First-principles data

With r²SCAN, we obtain for a random alloy of In<sub>3.833</sub>Sc<sub>2.167</sub>WO<sub>12</sub> in R-3, #148 a formation energy of -2.5 eV/atom. With r²SCAN, we obtain for Tc2MnBe16 in R3m a formation energy of -0.1 eV/atom. With DD-RSH-CAM, we obtain for a selenium monovacancy in orthorhombic MgHg<sub>2</sub>Se<sub>3</sub> in Imm2, #44 (Wyckoff 4d, x = 0, y = 0.16, z = 0.25) (remark: further charges may be stable) a (+2/0) transition level above the valence band of 1.26 eV and a (+2/0) transition level below the conduction band of 0.07 eV. With r²SCAN, we obtain for the rhombohedral Ba<sub>3</sub>CaPdO<sub>6</sub> (02-21) surface in R-3c, #167 (O-terminated, with BaCa beneath, from the bulk band edges) an electron affinity (EA) of 2.1 eV. Calculations on a beryllium-for-gallium substitution adjacent to an aluminum-for-gallium substitution in β-Ga<sub>2</sub>O<sub>3</sub> with r²SCAN yield a (+1/0) donor level above the valence band of -0.08 eV and a (0/-1) acceptor level above the valence band of 0.41 eV. With HSE, we obtain for the tetragonal La<sub>3</sub>Ta<sub>2</sub>N<sub>5</sub>Se<sub>2</sub> (110) surface in I4/mmm, #139 (terminated by a half-occupied layer of N, with La<sub>3</sub>Ta<sub>2</sub>NSe<sub>2</sub> beneath, from the bulk band edges) an electron affinity (EA) of 4.4 eV. With r²SCAN with HSE06 band edges, we obtain for a selenium monovacancy in rock-salt MgSe (growth conditions giving the lowest defect formation energy) (remark: further charges may be stable) a defect formation energy E^f for a mid-gap Fermi level of 0.14 eV. With r²SCAN, we obtain for the orthorhombic YPd (110) surface in Cmcm, #63 (Pd-terminated, with Y beneath) a surface formation energy of 1.3 J m-2. Calculations on a chlorine-for-oxygen substitution in orthorhombic TlVO(SO<sub>4</sub>)<sub>2</sub> in P2<sub>1</sub>2<sub>1</sub>2<sub>1</sub>, #19 (Wyckoff site 4a, (x, y, z) = (0.21, 0.23, 0.62), atomic chemical potentials minimizing the defect formation energy) with r²SCAN with HSE06 band edges (remark: further charges may be stable) yield a defect formation energy E^f for a mid-gap Fermi level of 1.20 eV. With HSE, we obtain for the monoclinic LiBa<sub>2</sub>ReN<sub>4</sub> (001) surface in P2<sub>1</sub>/m, #11 (Ba-terminated, with LiN beneath, from the bulk band edges) an IP of 3.6 eV. Calculations on a neutral iridium monovacancy in hexagonal IrAl<sub>3</sub> in P6<sub>3</sub>/mmc, #194 (Ir-rich conditions) with r²SCAN yield a ΔE<sub>f</sub> of 3.6 eV. With r²SCAN with HSE06 band edges, we obtain for C on N's site in ThNF in R-3m a number of unpaired electrons in the +1 charge state of 2, a number of unpaired electrons in the 0 charge state of 1 and a number of unpaired electrons in the -1 charge state of 0.00.